Calculated properties

According to LDA, NbTaAl2O8 (Cm) (remark: doubtful) has a m_e* of 2.71 m₀.
At the LDA level, Al2GaScO6 (R3) shows a m_e* of 0.49 m₀.
At the LDA level, HfAl2SrO6 (R32) (fixed BaAl2HfO6 cell) shows a m_e* of 0.60 m₀.
According to PBE, Al5InP6 (Cm) (fixed GaAl5P6 cell) (remark: doubtful) has a m_e* of 0.34 m₀.
At the PBEsol level, Cu3PS3 (R3c) shows a m_e* of 0.44 m₀.
At the rev-vdW-DF2 level, SnPbI6 (R3) (under uniaxial strain of -2.4% in the [11-20] direction, other dimensions fixed) (remark: doubtful) shows a m_e* of 0.81 m₀.
At the PBEsol level, In3Y2N5 (I4/mmm) shows a m_e* of 0.17 m₀.
At the PBE level, Ge3SiO8 (Cmmm) (+1.5% biaxial strain in the (100) plane, other dimensions held) shows a m_e* of 0.23 m₀.